Within PBEsol, the (1 1 0) facet of ThRhSb (space group F4̄3m) (slab thickness = 11.7 Å) is found to have a conduction band minimum below the vacuum level of 3.48 eV.